DFT results

| Compound | Case | Functional | Thickness t measured between outermost atomic centres [Å] | Mean outward relaxation of the nearest neighbours around the defect [Å] | Displacement d_max of the most displaced host atom [Å] |
|---|---|---|---|---|---|
| WMoSe2Te2 | neutral V_Te defect in a sheet, 36-atom supercell | HSE06 | 3.848 | -0.066 | 0.192 |
| Nb3WSe8 | neutral W-on-Nb antisite (site 3 of 3) in a sheet, 36-atom cell | r2SCAN | 3.431 | -0.040 | 0.202 |